Relaxed structures from a DFT study of the etch step (*N)Si(OH)3 + H2O(g) + H2O(g) → *NH + H2O(g) + Si(OH)4(g) (H2O breaking the last Si-N back bond, with a second H2O as the proton's relay; once the site has reacted with 2 H2O) on β-Si3N4(0001) with 6.0 OH and 6.0 NH per nm²

They can include metastable forms, forms that only their symmetry keeps from distorting, and reference structures, such as a clean host or a free molecule. Many lattices were held, and may come from another functional. Learned potentials proposed many of the starting structures, and made any amorphous part.

A slab (38 H, 60 N, 8 O and 44 Si atoms), relaxed in r2SCAN+rVV10 with the first 60 atoms held:
150
Lattice="13.1581 0 0 -6.5791 11.3953 0 0 0 27.5" pbc="T T F"
H 10.91 0.98 6
H 6.86 1.36 6
H 1.97 1.46 6
H 4.33 4.77 6
H 0.28 5.16 6
H 8.55 5.26 6
H -2.25 8.57 6
H 6.86 8.96 6
H 1.97 9.06 6
H 4.55 1.87 6.36
H -0.66 2.73 6.36
H 9.27 3 6.36
H -2.03 5.66 6.36
H 5.92 6.52 6.36
H 2.69 6.8 6.36
H 4.55 9.46 6.36
H -0.66 10.32 6.36
H -3.89 10.6 6.36
N 8.77 0 7.2
Si 10.49 0.21 7.2
Si 7.73 1.38 7.2
Si 1.52 2.21 7.2
N -0.2 2.39 7.2
N 4.61 2.43 7.2
N 8.75 2.78 7.2
N 2.19 3.8 7.2
Si 3.91 4.01 7.2
Si 1.15 5.18 7.2
Si 8.1 6.01 7.2
N -1.97 6.22 7.2
N 6.38 6.19 7.2
N 2.17 6.58 7.2
N 8.768 7.6 7.2
Si -2.67 7.81 7.2
Si 7.73 8.98 7.2
Si 1.52 9.8 7.2
N -0.2 9.99 7.2
N 4.61 10.02 7.2
N -4.41 10.38 7.2
N 4.39 0 8.65
N 10.98 1.02 8.65
N 1.97 1.37 8.65
N 6.78 1.41 8.65
Si 5.06 1.59 8.65
Si -1.15 2.42 8.65
Si 9.25 3.59 8.65
N -2.19 3.8 8.65
N 4.41 4.82 8.65
N 0.2 5.2 8.65
N 8.55 5.17 8.65
Si -1.52 5.39 8.65
Si 5.43 6.22 8.65
Si 2.67 7.38 8.65
N 4.39 7.6 8.65
N -2.17 8.62 8.65
N 1.97 8.97 8.65
N 6.78 9 8.65
Si 5.06 9.19 8.65
Si -1.15 10.02 8.65
Si -3.91 11.18 8.65
N 8.769 0.003 10.116
Si 10.489 0.197 10.098
Si 7.744 1.398 10.096
Si 1.504 2.213 10.09
N -0.221 2.395 10.105
N 4.631 2.416 10.101
N 8.769 2.798 10.104
N 2.202 3.799 10.147
Si 3.923 3.998 10.106
Si 1.16 5.18 10.106
Si 8.088 6.004 10.102
N -1.949 6.214 10.104
N 6.361 6.194 10.098
N 2.182 6.587 10.103
N 8.773 7.591 10.116
Si -2.666 7.799 10.099
Si 7.739 8.98 10.099
Si 1.504 9.812 10.094
N -0.218 9.992 10.099
N 4.612 10.006 10.099
N -4.392 10.376 10.097
N 10.985 0.989 11.547
N 2.024 1.348 11.459
N 6.805 1.433 11.55
N -2.188 8.613 11.54
N 1.943 8.977 11.543
Si 5.089 1.573 11.551
Si -1.178 2.399 11.565
Si 9.252 3.612 11.572
N 4.429 4.797 11.566
N 0.232 5.191 11.576
N 8.528 5.179 11.554
Si -1.5 5.396 11.575
Si 5.429 6.219 11.563
Si 2.668 7.417 11.552
N 6.8 9.028 11.55
Si 5.082 9.193 11.565
Si -1.157 9.99 11.564
Si -3.891 11.173 11.558
N -2.183 3.803 11.665
N 4.387 7.601 11.658
N -2.172 11.385 11.672
H 2.349 2.009 12.159
N -2.003 6.29 12.927
Si 10.456 0.223 13.024
Si 7.735 1.362 13.015
H 0.55 1.735 13.007
N -0.286 2.305 13.037
N 4.547 2.424 12.954
N 8.76 2.737 12.973
Si 1.163 5.182 13.027
Si 8.145 6.036 13.023
N 6.434 6.247 12.958
N 2.184 6.554 12.971
Si -2.69 7.839 13.019
Si 7.732 8.988 13.025
Si 1.536 9.812 13.013
N -0.164 9.996 12.97
N 4.559 10.044 12.966
N -4.431 10.379 12.975
Si 3.978 4.038 13.054
N -4.387 7.627 13.146
N 2.18 11.391 13.136
N 2.285 3.917 13.313
H 4.156 1.782 13.637
H 9.529 2.635 13.639
H -0.182 3.148 13.585
H 2.978 6.451 13.604
H 6.134 6.974 13.611
H 4.113 9.418 13.638
H -0.481 10.7 13.637
H -3.747 10.393 13.729
H -2.019 5.753 13.787
H 1.983 3.145 13.891
H 11.742 1.549 14.118
H 8.451 4.245 14.24
H 5.454 5.2 14.183
H 1.88 8.03 14.214
O 10.888 1.091 14.328
O 6.755 1.326 14.324
H 6.069 2.009 14.28
O 4.557 4.846 14.347
O 0.094 5.097 14.282
O 8.606 5.199 14.341
O -2.228 8.688 14.335
O 6.745 8.926 14.327
H -1.297 8.954 14.274
O 2.065 8.98 14.316
H 6.039 9.592 14.275
H 0.488 5.058 15.159

A slab (38 H, 60 N, 8 O and 44 Si atoms), relaxed in r2SCAN+rVV10 with the first 60 atoms held:
150
Lattice="13.1581 0 0 -6.5791 11.3953 0 0 0 27.5" pbc="T T F"
H 10.91 0.98 6
H 6.86 1.36 6
H 1.97 1.46 6
H 4.33 4.77 6
H 0.28 5.16 6
H 8.55 5.26 6
H -2.25 8.57 6
H 6.86 8.96 6
H 1.97 9.06 6
H 4.55 1.87 6.36
H -0.66 2.73 6.36
H 9.27 3 6.36
H -2.03 5.66 6.36
H 5.92 6.52 6.36
H 2.69 6.8 6.36
H 4.55 9.46 6.36
H -0.66 10.32 6.36
H -3.89 10.6 6.36
N 8.77 0 7.2
Si 10.49 0.21 7.2
Si 7.73 1.38 7.2
Si 1.52 2.21 7.2
N -0.2 2.39 7.2
N 4.61 2.43 7.2
N 8.75 2.78 7.2
N 2.19 3.8 7.2
Si 3.91 4.01 7.2
Si 1.15 5.18 7.2
Si 8.1 6.01 7.2
N -1.97 6.22 7.2
N 6.38 6.19 7.2
N 2.17 6.58 7.2
N 8.768 7.6 7.2
Si -2.67 7.81 7.2
Si 7.73 8.98 7.2
Si 1.52 9.8 7.2
N -0.2 9.99 7.2
N 4.61 10.02 7.2
N -4.41 10.38 7.2
N 4.39 0 8.65
N 10.98 1.02 8.65
N 1.97 1.37 8.65
N 6.78 1.41 8.65
Si 5.06 1.59 8.65
Si -1.15 2.42 8.65
Si 9.25 3.59 8.65
N -2.19 3.8 8.65
N 4.41 4.82 8.65
N 0.2 5.2 8.65
N 8.55 5.17 8.65
Si -1.52 5.39 8.65
Si 5.43 6.22 8.65
Si 2.67 7.38 8.65
N 4.39 7.6 8.65
N -2.17 8.62 8.65
N 1.97 8.97 8.65
N 6.78 9 8.65
Si 5.06 9.19 8.65
Si -1.15 10.02 8.65
Si -3.91 11.18 8.65
N 8.77 0.004 10.114
Si 10.49 0.198 10.099
Si 7.742 1.395 10.096
Si 1.502 2.213 10.093
N -0.223 2.399 10.107
N 4.628 2.415 10.099
N 8.766 2.796 10.102
N 2.197 3.801 10.149
Si 3.918 3.997 10.105
Si 1.16 5.187 10.104
Si 8.087 6.005 10.099
N -1.956 6.208 10.104
N 6.359 6.189 10.101
N 2.186 6.589 10.1
N -4.383 7.591 10.119
Si -2.663 7.795 10.1
Si 7.74 8.98 10.099
Si 1.505 9.813 10.094
N -0.219 9.992 10.1
N 4.616 10.008 10.1
N -4.388 10.374 10.098
N 10.985 0.991 11.548
N 2.017 1.347 11.464
N 6.8 1.432 11.547
Si 2.671 7.42 11.55
N 1.948 8.981 11.541
Si 5.082 1.572 11.551
Si -1.176 2.4 11.571
Si 9.246 3.605 11.567
N 4.414 4.796 11.567
N 0.229 5.217 11.565
N 8.527 5.176 11.551
Si -1.498 5.385 11.569
Si 5.419 6.213 11.564
N -2.159 8.586 11.551
N 6.805 9.021 11.551
Si 5.086 9.193 11.566
Si -1.153 9.988 11.568
Si -3.894 11.176 11.561
N -2.19 3.802 11.665
N 4.391 7.603 11.655
N -2.174 11.379 11.672
H 2.278 2.011 12.191
Si 10.458 0.223 13.025
Si 7.73 1.358 13.013
N 4.544 2.425 12.954
N 8.754 2.736 12.973
Si 1.161 5.194 13.033
Si 8.124 6.029 13.013
N -2.013 6.243 12.975
N 6.421 6.233 12.965
N 2.18 6.565 12.957
Si -2.686 7.828 13.025
Si 7.737 8.977 13.023
Si 1.542 9.811 13.013
N -0.161 9.993 12.975
N 4.567 10.047 12.967
N -4.423 10.361 12.972
H 0.545 1.781 13.056
N -0.302 2.333 13.051
Si 3.948 4.034 13.052
N -4.383 7.609 13.142
N 2.181 11.391 13.129
N 2.252 3.895 13.304
H 4.123 1.784 13.621
H 9.53 2.616 13.63
H -0.213 3.181 13.598
H -2.503 5.622 13.623
H 2.954 6.475 13.617
H 6.12 6.955 13.622
H 4.132 9.421 13.646
H -0.47 10.705 13.637
H -3.747 10.388 13.732
H 11.73 1.565 14.126
H 2.01 3.329 14.112
H 8.473 4.235 14.218
H 5.421 5.172 14.219
H -0.609 5.712 14.215
O 10.879 1.096 14.329
O 6.746 1.32 14.318
H 6.045 1.988 14.259
O 0.164 5.128 14.324
O 8.643 5.189 14.314
H 1.866 8.049 14.27
O -2.218 8.679 14.333
O 6.754 8.904 14.327
H -1.297 8.978 14.257
O 2.074 8.995 14.324
H 6.06 9.581 14.3
O 4.515 4.837 14.353

A slab (44 H, 60 N, 13 O and 45 Si atoms), relaxed in r2SCAN+rVV10 with the first 60 atoms held:
162
Lattice="13.1581 0 0 -6.5791 11.3953 0 0 0 27.5" pbc="T T F"
H 10.91 0.98 6
H 6.86 1.36 6
H 1.97 1.46 6
H 4.33 4.77 6
H 0.28 5.16 6
H 8.55 5.26 6
H -2.25 8.57 6
H 6.86 8.96 6
H 1.97 9.06 6
H 4.55 1.87 6.36
H -0.66 2.73 6.36
H 9.27 3 6.36
H -2.03 5.66 6.36
H 5.92 6.52 6.36
H 2.69 6.8 6.36
H 4.55 9.46 6.36
H -0.66 10.32 6.36
H -3.89 10.6 6.36
N 8.77 0 7.2
Si 10.49 0.21 7.2
Si 7.73 1.38 7.2
Si 1.52 2.21 7.2
N -0.2 2.39 7.2
N 4.61 2.43 7.2
N 8.75 2.78 7.2
N 2.19 3.8 7.2
Si 3.91 4.01 7.2
Si 1.15 5.18 7.2
Si 8.1 6.01 7.2
N -1.97 6.22 7.2
N 6.38 6.19 7.2
N 2.17 6.58 7.2
N 8.768 7.6 7.2
Si -2.67 7.81 7.2
Si 7.73 8.98 7.2
Si 1.52 9.8 7.2
N -0.2 9.99 7.2
N 4.61 10.02 7.2
N -4.41 10.38 7.2
N 4.39 0 8.65
N 10.98 1.02 8.65
N 1.97 1.37 8.65
N 6.78 1.41 8.65
Si 5.06 1.59 8.65
Si -1.15 2.42 8.65
Si 9.25 3.59 8.65
N -2.19 3.8 8.65
N 4.41 4.82 8.65
N 0.2 5.2 8.65
N 8.55 5.17 8.65
Si -1.52 5.39 8.65
Si 5.43 6.22 8.65
Si 2.67 7.38 8.65
N 4.39 7.6 8.65
N -2.17 8.62 8.65
N 1.97 8.97 8.65
N 6.78 9 8.65
Si 5.06 9.19 8.65
Si -1.15 10.02 8.65
Si -3.91 11.18 8.65
N 8.766 0.012 10.102
Si 10.485 0.201 10.095
Si 7.736 1.399 10.097
Si 1.503 2.207 10.099
N -0.221 2.399 10.102
N 4.625 2.416 10.093
N 8.764 2.798 10.1
Si 3.92 3.995 10.107
Si 1.161 5.185 10.108
Si 8.084 6.003 10.098
N -1.949 6.21 10.107
N 6.356 6.185 10.104
N 2.179 6.592 10.098
N 8.774 7.588 10.117
Si -2.664 7.799 10.105
Si 7.741 8.979 10.097
Si 1.509 9.819 10.093
N -0.217 9.981 10.103
N 4.62 10.016 10.096
N -4.382 10.368 10.096
N 2.199 3.798 10.174
N 10.983 0.994 11.541
N 2.015 1.333 11.463
N 6.791 1.443 11.544
Si 5.071 1.572 11.548
N 8.524 5.173 11.55
Si 2.672 7.436 11.54
N 1.986 9.01 11.534
N 6.806 9.021 11.55
Si -1.172 2.395 11.564
Si 9.241 3.599 11.567
N 4.396 4.809 11.572
N 0.235 5.183 11.579
Si -1.497 5.371 11.56
Si 5.406 6.225 11.56
N 4.393 7.618 11.645
N -2.168 8.584 11.565
Si 5.087 9.205 11.563
Si -1.14 9.977 11.582
Si -3.883 11.167 11.559
N 10.965 3.795 11.666
N -2.166 11.37 11.67
H 2.243 1.956 12.233
N 4.492 2.436 12.918
N 2.18 6.558 12.905
Si 10.455 0.235 13.019
Si 7.712 1.357 13.012
N -0.287 2.325 13.018
N 8.744 2.74 12.976
Si 1.174 5.213 13.047
Si 8.116 6.027 13.006
N -2.02 6.223 12.985
N 6.41 6.24 12.968
Si -2.684 7.829 13.04
Si 7.742 8.975 13.017
Si 1.559 9.813 13.018
N -0.133 9.947 12.961
N 4.574 10.058 12.97
N -4.414 10.35 12.966
N 8.762 0.014 13.105
H 0.523 1.728 13.096
Si 3.927 4.047 13.054
N -4.386 7.602 13.128
H 4.041 1.814 13.589
H 9.525 2.605 13.623
N 2.243 3.936 13.563
H -2.579 5.604 13.58
H 6.127 6.991 13.602
H 4.137 9.432 13.647
H -0.262 3.098 13.667
H 2.739 6.777 13.722
H -0.554 10.426 13.752
H -3.785 10.457 13.757
H -0.739 5.792 13.929
H 5.492 5.202 14.092
H 11.729 1.543 14.18
H 5.99 1.965 14.224
H 8.475 4.22 14.177
O 10.864 1.099 14.337
O 6.727 1.34 14.314
O 4.621 4.809 14.338
O 8.631 5.177 14.303
O 0.1 5.363 14.286
O 6.76 8.919 14.325
O 2.151 9.022 14.314
H 6.055 9.585 14.262
O -2.246 8.639 14.381
H -1.387 8.433 14.792
H 1.495 8.534 14.865
O 2.661 1.739 15.013
Si 2.042 3.257 15.151
H 0.254 6.83 15.212
O 0.206 7.715 15.636
O 0.541 3.062 15.733
H 2.527 1.151 15.763
H 3.644 4.577 15.878
H 0.144 3.869 16.091
O 2.833 4.183 16.255
H 0.293 7.482 16.573
H 1.603 5.208 17.186
O 0.742 5.584 17.455
H 0.637 5.334 18.378

A slab (40 H, 60 N, 11 O and 45 Si atoms), relaxed in r2SCAN+rVV10 with the first 60 atoms held:
156
Lattice="13.1581 0 0 -6.5791 11.3953 0 0 0 27.5" pbc="T T F"
H 10.91 0.98 6
H 6.86 1.36 6
H 1.97 1.46 6
H 4.33 4.77 6
H 0.28 5.16 6
H 8.55 5.26 6
H -2.25 8.57 6
H 6.86 8.96 6
H 1.97 9.06 6
H 4.55 1.87 6.36
H -0.66 2.73 6.36
H 9.27 3 6.36
H -2.03 5.66 6.36
H 5.92 6.52 6.36
H 2.69 6.8 6.36
H 4.55 9.46 6.36
H -0.66 10.32 6.36
H -3.89 10.6 6.36
N 8.77 0 7.2
Si 10.49 0.21 7.2
Si 7.73 1.38 7.2
Si 1.52 2.21 7.2
N -0.2 2.39 7.2
N 4.61 2.43 7.2
N 8.75 2.78 7.2
N 2.19 3.8 7.2
Si 3.91 4.01 7.2
Si 1.15 5.18 7.2
Si 8.1 6.01 7.2
N -1.97 6.22 7.2
N 6.38 6.19 7.2
N 2.17 6.58 7.2
N 8.768 7.6 7.2
Si -2.67 7.81 7.2
Si 7.73 8.98 7.2
Si 1.52 9.8 7.2
N -0.2 9.99 7.2
N 4.61 10.02 7.2
N -4.41 10.38 7.2
N 4.39 0 8.65
N 10.98 1.02 8.65
N 1.97 1.37 8.65
N 6.78 1.41 8.65
Si 5.06 1.59 8.65
Si -1.15 2.42 8.65
Si 9.25 3.59 8.65
N -2.19 3.8 8.65
N 4.41 4.82 8.65
N 0.2 5.2 8.65
N 8.55 5.17 8.65
Si -1.52 5.39 8.65
Si 5.43 6.22 8.65
Si 2.67 7.38 8.65
N 4.39 7.6 8.65
N -2.17 8.62 8.65
N 1.97 8.97 8.65
N 6.78 9 8.65
Si 5.06 9.19 8.65
Si -1.15 10.02 8.65
Si -3.91 11.18 8.65
N 8.764 0.006 10.111
Si 10.484 0.2 10.095
Si 7.737 1.398 10.097
Si 1.501 2.21 10.097
N -0.224 2.4 10.101
N 4.626 2.421 10.092
N 8.767 2.796 10.102
Si 3.916 3.998 10.106
Si 1.16 5.187 10.116
Si 8.088 6.003 10.099
N -1.942 6.207 10.11
N 6.359 6.186 10.101
N 2.183 6.591 10.099
N -4.38 7.588 10.12
Si -2.658 7.793 10.102
Si 7.743 8.979 10.096
Si 1.502 9.814 10.093
N -0.22 9.991 10.1
N 4.616 10.012 10.097
N -4.384 10.369 10.095
N 2.196 3.801 10.17
N 10.975 0.993 11.542
N 2.01 1.338 11.46
N 6.791 1.44 11.545
Si 5.068 1.58 11.547
Si 2.677 7.428 11.542
N 1.945 8.984 11.541
N 6.806 9.018 11.548
Si -1.172 2.392 11.566
Si 9.25 3.602 11.568
N 4.395 4.812 11.569
N 0.249 5.208 11.599
N 8.528 5.173 11.55
Si -1.487 5.378 11.576
Si 5.414 6.223 11.556
N 4.395 7.616 11.646
N -2.158 8.587 11.553
Si 5.089 9.204 11.562
Si -1.156 9.994 11.567
Si -3.896 11.175 11.558
N -2.184 3.798 11.669
N -2.176 11.382 11.663
H 2.187 1.952 12.25
N 4.503 2.435 12.929
N 2.222 6.562 12.947
Si 10.45 0.231 13.021
Si 7.716 1.364 13.012
N -0.286 2.317 13.014
N 8.751 2.736 12.974
Si 8.127 6.026 13.01
N -2.022 6.243 12.973
N 6.422 6.246 12.957
Si -2.691 7.834 13.025
Si 7.738 8.975 13.02
Si 1.536 9.815 13.013
N -0.167 9.997 12.976
N 4.565 10.055 12.964
N -4.424 10.351 12.959
N 8.751 0.002 13.13
H 0.489 1.681 13.134
Si 3.932 4.044 13.054
Si 1.177 5.216 13.084
N -4.385 7.606 13.146
H 4.006 1.811 13.567
H 9.526 2.612 13.631
N 2.255 3.936 13.561
H -2.51 5.62 13.622
H 2.999 6.502 13.604
H 6.136 6.99 13.599
H 4.124 9.429 13.639
H -0.471 10.721 13.63
H -0.263 3.076 13.677
H -3.796 10.459 13.749
H 5.501 5.214 14.071
H -0.641 5.914 14.08
H 11.716 1.539 14.201
H 5.969 1.946 14.203
H 8.462 4.226 14.206
H -1.297 8.993 14.241
O 10.852 1.092 14.341
O 6.713 1.327 14.301
O 4.618 4.849 14.313
O 8.628 5.181 14.312
O 0.136 5.365 14.336
H 1.865 8.047 14.262
O -2.209 8.669 14.338
O 6.752 8.911 14.322
O 2.07 8.994 14.32
H 6.052 9.583 14.278
O 2.503 1.596 14.83
Si 2.057 3.161 15.12
H 2.469 1.013 15.596
O 0.537 3.058 15.681
H 0.127 3.913 15.856
H 3.753 4.326 15.918
O 2.976 3.856 16.258
